Computed values

DFT (PBEsol) gives a cluster of 2 Re atoms on the bare MgO(100) surface (best structure from the search, no reaction with the substrate) (remark: the same calculation in r2SCAN+rVV10 missed its lab check) a cluster binding energy per atom vs. separated adatoms on the surface (positive = bound) of 2.18 eV, a dissociation energy for loss of one atom as an isolated adatom of 4.36 eV, an energy per atom above the bulk-metal reference of 5.37 eV and a per-atom atomization energy of the supported cluster, to free atoms and the bare surface of 3.42 eV.
DFT (PBEsol) gives the band of the symmetric N-C stretch of CH3 bonded to N (3 modes per cell) at the reacting site after the step O-SiMe3* + Sn(NMe2)4 → O-Sn(NMe2)3* + SiMe3(NMe2) (earlier: SiMe3(NMe2) binds at O-H and loses NMe2 as HNMe2) on (101) surface of α-cristobalite SiO₂ with 4.9 Q³ silanols/nm² (cell covering 1.6 square nanometres) (remark: the product may have lower forms) an average length of the stretching bonds of 1.459 angstrom.
DFT (r2SCAN) gives one Br atom captured by the Ti monovacancy in TiAlN₂ (I4₁/amd, #141) (nearest neighbours of Br: 6 N, 3 Ti, 1 Al, one Al displaced from its lattice site to an Ti site) a closest Br-N contact of 2.24 angstrom, a closest Br-Ti contact of 2.43 angstrom, a closest Br-Al contact of 2.70 angstrom and a d(Br–V_Al) with the vacancy at the nearest ideal Al site of 0.47 angstrom.
DFT (r2SCAN) predicts that an O atom (bonded to 2 In and 1 Zn at 1.93 to 2.11 Å) in amorphous In-Zn mixed oxide with a molar In-to-Zn ratio of 5:1 (defect-free, melt-quenched sample 3) (remark: such values missed their lab check; a learned potential made the glass) has a ¹⁷O quadrupolar coupling constant C_Q of 3.65 MHz and an electric field gradient asymmetry parameter of 0.38.
hybrid DFT (HSE06) predicts that H interstitial near the Si(001) interface with HfSiO₄ (0.6 Å into the Si from interface 1, the upper (001) face of Si against HfSiO4, bonded to 1 O at charge +1, bonded to 2 Hf at charge -1) (remark: one site in one model; one charge is only metastable; its depth differs with its charge; this method missed its lab check) has a thermodynamic transition level ε(+1/0) relative to the Si valence band maximum of 1.94 eV, a CTL (+1/0) depth below the Si CBM of -0.82 eV, a trap energy ET − EV for the +1/0 transition, with respect to the a-HfSiO₄ valence band of 4.71 eV, an E_CBM(a-HfSiO₄) − ε(+1/0) of 1.19 eV, a thermodynamic transition level ε(+1/-1) relative to the Si valence band maximum of 1.15 eV and a CTL (+1/-1) depth below the Si CBM of -0.02 eV.
rev-vdW-DF2 predicts that the reaction Ru(cymene)(chd)* → Ru(cyclo[C(C(CH3)2)CHCHC(CH3)CHCH])(chd)* + H* on Ru(0001) precovered with 7.5 O per nm² (1.59 nm² cell, chd: 1,3-cyclohexadiene, cymene: p-cymene) has a C-H bond length in the transition state (breaking bond) of 1.74 angstrom, an imaginary frequency of the transition state (magnitude, rigid slab) of 684 cm⁻¹, a q_ads(TS), net Bader charge of 0.53 e and a zero-point energy contribution to the forward activation barrier of -0.20 eV.
DFT (r2SCAN) predicts that an O atom (bonded to 2 In and 2 Zn; 3.75 Å from the defect) at interstitial H (charge -1; as a hydroxyl; nearest metals Ga at 2.3 Å, Zn at 2.4 Å, Zn at 2.7 Å, In at 2.8 Å and Ga at 2.8 Å) in amorphous InGaZnO_x (In/Ga/Zn molar ratio 1/3/2) (remark: such values missed their lab check; a learned potential made the glass; metals trap two of the electrons, and in HSE06 such forms are almost never as stable as charge +1; includes a lasting rearrangement of the glass; the sign means little, as η is near 1) has a ¹⁷O quadrupolar coupling constant C_Q of 1.76 MHz and an electric field gradient asymmetry parameter of 0.99.
r2SCAN ΔSCF predicts that the Si_{B}-C_{N} complex in cubic BN (charge 0, atom: Si with 1 C at 1.69 Å and 3 N at 1.70 Å, part of the defect) (remark: such values missed their lab check; the frozen core may make Si's shifts 10 to 20% too large) has a Si 2p core-level binding energy shift relative to substitutional Si on the B site in charge state +1 of -1.84 eV, an initial-state contribution to the Si 2p core-level shift relative to substitutional Si on the B site in charge state +1 of -1.74 eV and a final-state contribution to the Si 2p core-level shift relative to Si on the B site in charge state +1 of -0.10 eV.
hybrid DFT (HSE06) gives Cl on O's site next to Si on Zr's site in monoclinic ZrO2 (P21/c) (charge 0, spin 1/2, on the O site with 3 Zr at a mean 2.09 Å, about C1 symmetry, nucleus: Cl with 1 Si at 2.35 Å, 2 Zr at 2.54 Å and 1 O at 2.70 Å, part of the defect, 2.54 Å from the atom with the most spin) (remark: this charge is never the stable one; the isotropic part lacks core polarization; in a test radical the isotropic part was over 25% off the all-electron value) a smallest-magnitude principal value of the ³⁵Cl hyperfine tensor of 0.05 MHz, a ³⁵Cl principal hyperfine coupling constant of intermediate magnitude of -0.37 MHz and a chlorine-35 hyperfine interaction principal value of greatest magnitude of 1.73 MHz.
DFT (r2SCAN) predicts that a free-standing (001) slab, 3.14 nm thick, of IrSi (Pnma, #62) (40-atomic-layer slab, Si-terminated on both sides, unrelaxed spacing of 0.89 Å to the subsurface Ir layer) has a DOS at EF of 0.358 states/(eV atom).
DFT (PBEsol) gives Si substituting for Cu at the coincidence interface of Al-terminated θ-CuAl2(001) with Ti(0001) (one solute atom per 1.08 nm², with Ti strained 0.1% and -3.6% to fit a 3:15 surface-cell match at 15° rotation) (remark: not checked against measurements; an idealized interface, with no sites tried inside the Ti; the partner has distorted; the interface was relaxed in a higher electronic state; the solute relaxes over 1 Å off that site) a solute segregation energy to the energetically preferred site from a substitutional site in bulk CuAl₂ (negative if bound) of -1.05 eV.
HSE06-D3(BJ)//r2SCAN+rVV10 gives the etch step *GaBr + HBr(g) → *GaBr-Br + H (on 1 Sb), where Br is shared with Ga (HBr splitting its H-Br bond; once the site has reacted with 1 HBr) on bare GaSb(110) (1.58 nm² cell) (remark: not checked against measurements; a barrierless path may exist; a higher saddle may lie on the way; the molecule first splits at other atoms; the saddle covers only a later part of the step) a ΔE‡ relative to the initial state of the path of 1.04 eV and a saddle-point energy relative to the separated-reactant asymptote of -0.23 eV.
r2SCAN+rVV10 on rev-vdW-DF2 geometries predicts that an ordered monolayer of the aminosilane C10H16F9NSi (O-H* + R-SiMe2(NMe2) → O-SiMe2R* + HNMe2, R = 1H,1H,2H,2H-perfluorohexyl) on hydroxylated α-Al2O3(0001), with 15.3 bridging OH per nm² (remark: not checked against measurements; a small difference, which magnifies errors) has a differential reaction energy per molecule from 2.04 to 2.56 molecules/nm² (negative = favorable) of -0.7 eV and a differential reaction energy per molecule from 2.56 to 3.41 molecules/nm² (negative = favorable) of 3.8 eV.
HISS predicts that a Si vacancy near the interface of HfO2 on Si(001) (3.0 Å into the Si from interface 2, the lower (001) face of Si against HfO2, at a site bonded to 4 Si) (remark: one site in one model; a nearby site is lower; a lower state of another sort isn't counted; not converged with the cell's size; a broken-symmetry spin state; the same calculation in HSE06 missed its lab check) has a thermodynamic transition level ε(+1/0) relative to the Si valence band maximum of 0.38 eV.
PBEsol at r2SCAN's lattice gives the N_{O}-Al_{La} complex in hexagonal La₂O₃ (P3̄m1, #164) (q = +2, 4-coordinate O site, point group C1) a nitrogen–oxygen bond distance in the defect center of 1.371 angstrom and an average Al–O bond length over 3 bonds to the defect Al of 1.800 angstrom.
hybrid DFT (HSE06) gives Se on P's site next to a vacancy of In in zinc-blende InP (F-43m) (in its lowest form at each charge) (remark: the spin is unsure) a ΔE^f (q = 0, hydrostatic, ΔV/V0 = -1.5%) of -31 meV, a ΔE^f (q = 0, hydrostatic, ΔV/V0 = +1.5%) of 5 meV, a ΔEf at -2% biaxial strain in the (001) plane, lowest-energy defect orientation, q = 0 of -107 meV, a ΔEf at +2% biaxial strain in the (001) plane, lowest-energy defect orientation, q = 0 of -46 meV, a change in defect formation energy at -1% strain under uniaxial stress along [110] for charge state 0, most favorable orientation of -25 meV and a change in defect formation energy at +1% strain under uniaxial stress along [110] for charge state 0, most favorable orientation of -19 meV.
HISS predicts that the Ge_{Y} defect in cubic Y₂O₃ (Y site with 6 O ligands, mean bond length 2.28 Å, net spin moment 0 μB when the charge is -1 and 1 μB when it is -2, metastable geometry at charge -1) (remark: one vibration describes it poorly; the host also self-traps holes; from an extrapolated curve; such barriers missed their lab check, and real ones can be far lower) has a nonradiative hole capture barrier in the Marcus approximation, charge state -2 before capture of 2.27 eV.
PBE0-D4//rev-vdW-DF2 predicts that solid C12H27S3Sb (SMILES CC(C)(C)[S][Sb]([S]C(C)(C)C)[S]C(C)(C)C) (molecular crystal, space group P63, 2 formula units per primitive cell, an ordered model of a disordered crystal) (remark: the same calculation in rev-vdW-DF2 missed its lab check on differences between like compounds) has a subl. enthalpy (298 K) of 110.8 kJ mol⁻¹.
HSE06 ΔSCF predicts that an O atom (bonded to 1 Si at 1.59 Å and 1 Ga at 1.79 Å with an angle of 121°; 3.0 Å from the defect's centre; 1.3 Å into the amorphous SiO2 from the interface at the N face (000-1) of GaN) at an N dangling bond (backed by three Ga) with O in place of the N (charge 0; 1.0 Å into the GaN from the interface at the N face (000-1) of GaN) in a stack of SiO₂/GaN (polar faces) (remark: atoms' shifts narrowly missed their lab check; one small model of the interface) has an O 1s CLS vs. mean BE inside defect-free a-SiO₂ of -1.25 eV.
r2SCAN+rVV10//rev-vdW-DF2 predicts that NH₃ adsorbed on CH₂CHCH₂-precovered Ir(111) with 1.9 CH₂CHCH₂ per nm² (1.03 nm² of surface per periodic cell) (remark: the same calculation in rev-vdW-DF2 missed its lab check on clean surfaces) has an adsorption energy (negative values indicate binding) of -1.12 eV and an E_ads − E_ads(clean surface), positive if weaker of 0.36 eV.
DFT (PBEsol) gives a BaTiO₃-based perovskite alloy with 4 Sr on the Ba sublattice and 4 Hf on the Ti sublattice per 8 formula units (one stress-free quasi-random supercell, space group: P1, pseudocubic axes: a ≤ b ≤ c, single domain, temperature: 0 K, strain: fixed) (remark: the same calculation in r2SCAN+rVV10 missed its lab check; the cell is polar, so this may be a frozen ferroelectric's response) a lowest principal value of the static dielectric constant κ of 51.4, a middle eigenvalue of the static dielectric tensor of 62.3 and a highest principal value of the static permittivity tensor of 72.1.
HISS gives a regular Al-O bond near the interface of Al2O3 on Si(001) (1.8 Å into the amorphous Al2O3 from interface 1, the upper (001) face of Si against Al2O3, total charge 0, reaction: Al-O + H2O → Al-OH + H-O) (remark: one path at one site in one model; an end point may not be fully relaxed; not checked against measurements) a final-state energy relative to the isolated neutral site and gas-phase H₂O of -0.44 eV.
DFT (PBEsol) gives wurtzite GaN with Zn on 8.33% of the cation sites and Zr on 8.33% of the cation sites ((0001) film at +2% biaxial strain, one quasi-random Ga40Zn4Zr4N48 cell, single domain) (remark: the same calculation in r2SCAN+rVV10 missed its lab check) an out-of-plane d33,f of a substrate-clamped film of 5.32 pm/V.
LAK ΔSCF on r2SCAN geometries predicts that a Zn atom (neighbours O at 1.85, 1.87 and 1.96 Å; nearest metal Zn at 2.94 Å; 2.37 Å from the defect) at an O vacancy (charge +2; the missing O was bonded to 4 Zn; nearest metals Zn at 1.9 Å, Zn at 2.2 Å, Zn at 2.4 Å, Zn at 2.7 Å and Zn at 2.9 Å) in amorphous In-Ga-Zn oxide (In:Ga:Zn = 1:1:2) (remark: not checked against measurements; a learned potential made the glass; without the cell's charged background, about 0.2 eV higher per unit of positive charge) has a zinc 2p core-level binding energy minus its mean value in the film without defects of 0.40 eV.
r2SCAN+rVV10 predicts that a surface Ti atom (bonded to 5 O, and to Cl of the adsorbate; 0.8 Å below the adsorbate-free surface's top heavy atom) beside intact adsorbed Si2Cl6 on bare anatase TiO2(101) (coverage 0.86 per nm²) (remark: at best metastable, as a reacted form is lower) has a shortest Ti–O bond of 1.79 angstrom, a Ti-O bond length (max) of 2.03 angstrom and a titanium–chlorine bond distance to the adsorbate of 2.87 angstrom.
DFT (r2SCAN) predicts that the Fᵢ-Ga_{Si} complex in 4H-SiC (ground-state configuration in each charge state) (remark: the pair may not be bound; its two charges lie on unlike sites or axes; not checked against measurements) has a charge-state transition level (0/2-) referenced to the VBM of 0.93 eV, a ∂(ε(0/-2) − E_VBM)/∂P of -2 meV/GPa and a pressure coefficient of EC − ε(0/-2) of 5 meV/GPa.
r2SCAN+rVV10 gives a vacuum-separated Hf₀.₅Zr₀.₅O₂ (111) slab containing 6 cation layers and constructed from the monoclinic structure (space group P21/c) (Hf and Zr in alternate planes, bare, doped with 1 Ti for Hf per 49 Å² cell, dopants in the middle layers) (remark: not checked against measurements) a solution energy with chemical potentials set by rutile TiO₂ and m-HfO₂ of 0.314 eV per Ti and a doping-induced change in vacuum-level offset (absolute value) of 0.21 eV.
DFT (r2SCAN) predicts that Be on Ga's site in wurtzite GaN (P63mc) (charge -1, C3v symmetry, local vibrational mode: the 2nd highest of 2, in a phonon gap) (remark: its lab check passed, but had no case like this) has a ν_harm(¹⁵N) − ν_harm(¹⁴N) for substitution of one N at a distance of 1.83 Å from the defect Be of -5.2 cm⁻¹.
DFT (r2SCAN) gives Cd on Ga's site next to N on P's site in zinc-blende GaP (F-43m) (charge -1, C3v symmetry, atom: the defect's N, with 3 Ga and 1 Cd as neighbours) a single-atom spring constant k_max along the stiffest direction with all other atoms clamped of 14.2 eV/Å², a middle eigenvalue of the on-site force-constant matrix with all other atoms held fixed of 14.2 eV/Å² and a minimum principal value of the onsite force-constant tensor Φii (all other atoms clamped) of 9.23 eV/Å².
DFT (r2SCAN) predicts that the Cuᵢ-Sr_{Hf} complex in baddeleyite-type HfO₂ (ground-state configuration in each charge state) (remark: not checked against measurements) has an Ω_rel for q = +1 with EF at the valence-band maximum of 20.9 Å³, a relaxation volume ΔV_rel of the +1 charge state, Fermi energy at the conduction band edge of 21.8 Å³, a strain derivative of the defect formation energy, dE_f/dε, for biaxial tension in the (001) plane, q = +1, EF at the VBM of -391 meV/% and a ∂E_form/∂ε for [100] uniaxial loading with free lateral relaxation, tensile strain positive, charge +1, Fermi energy at the VBM of -197 meV/%.
DFT (r2SCAN) predicts that a Ga atom (bonded to 4 O at 1.82 to 1.91 Å) in amorphous InGaZnO_x (In/Ga/Zn molar ratio 2/3/1) (defect-free, melt-quenched sample 5) (remark: such values missed their lab check; a learned potential made the glass; the sign means little, as η is near 1) has a C_Q (e²qQ/h) of ⁷¹Ga of -21.0 MHz and an electric field gradient asymmetry parameter of 0.99.
one-shot HSE06 on r2SCAN+rVV10 orbitals and geometries gives a free-standing (101) film of 8 cation layers cut from polar orthorhombic (Pca21) Hf0.5Zr0.5O2 (polar axis c, Hf and Zr in alternate planes, with 3 HF taken up on each face per 37 Å² cell) (remark: not checked against measurements; the bare film is only metastable; it may have no barrier to the lower form; sensitive to the arrangement of H; only metastable) an ionisation energy minus that of the adsorbate-free film (taken from the bulk valence band edge, mean of both sides) of 0.57 eV.